Calculated properties

Compound; Symmetry; Theory; Remark; Result
CoCu2I4; #121; MACE-MPA-0 (machine-learned potential); -; "G_H 9.13 GPa; Hill-averaged Young's modulus 23.30 GPa; Poisson's ratio ν_H in the Hill approximation 0.275; isotropic aggregate V_P 2.385 km s⁻¹; transverse elastic wave velocity in the polycrystal 1.327 km s⁻¹; Debye temperature derived from elastic moduli 139.0 K"
Zn3Sb6Se2S; #8; rVV10; doubtful: it relaxed to a cell whose proportions differ from the given one's by over 8%; "G_H 15.78 GPa; Hill-averaged Young's modulus 40.83 GPa; highest zone-center phonon frequency of the computed cell 285.3 cm⁻¹; enthalpy of mixing ΔH_mix from the R3m end members ZnSb2Se and ZnSb2S -1.169 meV atom⁻¹; Poisson's ratio ν_H in the Hill approximation 0.294"
In2Al2As3Bi; #160; PET-MAD-S 1.6 (machine-learned potential); -; "G_H 25.62 GPa; Hill-averaged Young's modulus 66.63 GPa; elastic stiffness constant C11 91.51 GPa; elastic stiffness constant C12 37.86 GPa; elastic stiffness constant C13 34.08 GPa; elastic stiffness constant C33 106.5 GPa"
PdRbO6Br; #149; LDA; -; "G_H 31.08 GPa; Hill-averaged Young's modulus 80.92 GPa; elastic stiffness constant C11 180.2 GPa; elastic stiffness constant C12 86.20 GPa; elastic stiffness constant C13 26.81 GPa"